Simulation summary

* orthorhombic Bi2Nd (Cmce, #64): r2SCAN+rVV10 formation energy -0.79 eV per atom
* orthorhombic Ga12Zn5O2N14 (Pnnm, #58): DFT-HSE06 calculated band gap 1.94 eV
* Ti5Ge2N8 (R-3m): DFT-r2SCAN volume 10.4 Å³ per atom
* 1T-SiTe2 (P-3m1): Eliashberg theory (on r2SCAN's linear response, with PBEsol's spin-orbit correction) Sommerfeld coefficient γ in r2SCAN, with any correction for spin-orbit coupling 6.17 mJ/(mol K²), superconducting temperature by anisotropic Eliashberg theory in r2SCAN, with any correction for spin-orbit coupling 4.3 K, electron-phonon coupling λ 0.79, superconducting temperature by isotropic Eliashberg theory 3.9 K, spread of the superconducting gap over the Fermi surface in r2SCAN, with any correction for spin-orbit coupling 26 %, London penetration depth without defects in r2SCAN, with any correction for spin-orbit coupling 84 nm
* trigonal V2Ti (P-3m1, #164), (10-11)-oriented surface: r2SCAN+rVV10 work function 3.65 eV
* rhombohedral CrAlO3 (R3c, #161), temperature: 600: r2SCAN+U (remark: without scattering by spins) lattice thermal conductivity in its best direction at 600 K by the Boltzmann equation in r2SCAN+U 14.54 W/(m K), mean lattice thermal conductivity with one isotope of each element at 600 K by the Boltzmann equation in r2SCAN+U 13.71 W/(m K), lattice thermal conductivity along a at 600 K by the Boltzmann equation in r2SCAN+U 13.23 W/(m K), lattice thermal conductivity along b at 600 K by the Boltzmann equation in r2SCAN+U 13.23 W/(m K), lattice thermal conductivity along c at 600 K by the Boltzmann equation in r2SCAN+U 14.54 W/(m K)
* cubic Co7Fe5Si4 (P-43m, #215): DFT-r2SCAN density 7.65 g/cm³, energy above competing phases -1 meV/atom, cohesive energy 5.10 eV/atom, states at Fermi level 0.17 per eV per atom
* tetragonal iron hemiboride (I4/mcm, #140): DFT-r2SCAN net magnetic moment 1.55 μB per atom [expt.: saturation moment per atom 1.27 μB (0 K, absolute saturation)]